According to r²SCAN+rVV10, a surface O atom (bonded to 3 Ir; 1.1 Å below the surface's top heavy atom; one of 12 alike) of clean (110)-oriented IrO2 surface (remark: the thin slab distorts) has a length of the shortest oxygen–iridium bond of 1.95 Å and a longest O-Ir bond distance of 2.00 Å.

At the r²SCAN+rVV10 level, a surface O atom (bonded to 3 Ir, and to Sn of the adsorbate; level with the adsorbate-free surface's top heavy atom) beside intact adsorbed Sn(NMe2)4 on Ir(111) slab with a p(2×2) array of O adatoms in threefold fcc positions (¼ monolayer) (at a coverage of 0.98/nm²) (remark: partly dissociated, with a bond stretched by over 18%) shows a length of the shortest oxygen–iridium bond of 2.03 Å, a longest O-Ir bond distance of 2.13 Å and a d(O–Sn_ads) of 2.40 Å.